{"compound": "Cu2BeSiS4", "space_group": "I-42m", "system": "(102) surface, Cu2BeSiS4 termination above Cu2BeSiS4, from the bulk band edges", "method": "HSE", "IP [eV]": 6.11}
{"compound": "smirnite (Bi2O2(TeO3))", "system": "H_i center", "method": "DD-RSH-CAM", "remark": "further charges may be stable", "(+1/-1) level relative to the valence band maximum [eV]": 3.68, "(+1/-1) level's depth below the conduction band minimum [eV]": 0.10}
{"compound": "Sr2CuSi2O7", "space_group": "P-421m", "method": "r²SCAN", "average volume per atom [Å³/atom]": 13.9}
{"compound": "Tb2Co2I", "space_group": "P63/mmc", "system": "(0001) surface, a half layer of I termination above Tb", "method": "r²SCAN", "mean of the two principal surface stresses (tension positive) [N/m]": 0.1}
{"compound": "IrSn2", "space_group": "Fm-3m", "system": "(100) surface, a half layer of Ir termination above 2 Sn", "method": "r²SCAN", "workfunction [eV]": 4.57}
{"compound": "ScCo6Ge6", "space_group": "P-62m", "system": "(0001) surface, a half layer of Ge termination above Ge", "method": "r²SCAN", "mean of the two principal surface stresses (tension positive) [N/m]": 1.8}
{"compound": "SrCa2In2Ge", "space_group": "Cmcm", "system": "(010) surface, Sr termination above 2 Ca", "method": "r²SCAN", "change in distance of the outermost Sr atoms from the slab midplane on relaxation [Å]": 0.06}
{"compound": "NbNi4Rh", "space_group": "F-43m", "system": "(100) surface, a half layer of Rh termination above 2 Ni", "method": "r²SCAN", "mean of the two principal surface stresses (tension positive) [N/m]": 1.5}
{"compound": "BaGa2O4", "space_group": "Cmc21", "system": "(010) surface, O termination above 2 Ga, from the bulk band edges", "method": "r²SCAN", "CBM depth below vacuum [eV]": 3.39}
{"compound": "La3NS3", "space_group": "Pnma", "system": "(100) surface, LaS termination above S, from the bulk band edges", "method": "r²SCAN", "IP [eV]": 4.83}
{"compound": "cubic Y2O3", "space_group": "Ia-3", "system": "V_Y–N_O complex", "method": "PBE0", "remark": "N_O–v_Y(-4) may not be converged", "binding energy of the complex (energy released on pairing) for N_O^{-1} + V_Y^{-3} → (N_O-V_Y)^{-4} [eV]": -1.56}
{"compound": "DyMgIn", "space_group": "P-62m", "system": "(10-10) surface, In termination above Dy", "method": "r²SCAN", "workfunction [eV]": 4.00}
{"compound": "YAg(CO3)2", "space_group": "C2/c", "system": "(11-1) surface, O termination above CO, O, Ag, O and YCO2", "method": "r²SCAN", "surface energy γ [J m-2]": 0.83}
{"compound": "BaSn3O4", "space_group": "P-62c", "system": "(10-10) surface, Sn termination above BaO, from the bulk band edges", "method": "r²SCAN", "CBM depth below vacuum [eV]": 2.38}
{"compound": "HgCd2S3", "space_group": "Cmc21", "system": "S_Hg center", "method": "HSE", "(+2/+1) level relative to the valence band maximum [eV]": 0.06, "(+2/+1) level's depth below the conduction band minimum [eV]": 1.56, "(+1/0) level relative to the valence band maximum [eV]": 0.77, "(+1/0) level's depth below the conduction band minimum [eV]": 0.84, "(0/-1) level relative to the valence band maximum [eV]": 1.56, "(0/-1) level's depth below the conduction band minimum [eV]": 0.05}
{"compound": "LaAg3P2S8", "space_group": "C2/c", "system": "F_S center, 8f site at (0.14, 0.25, 0.31)", "method": "HSE", "(+1/-1) level relative to the valence band maximum [eV]": 1.53, "(+1/-1) level's depth below the conduction band minimum [eV]": 1.51}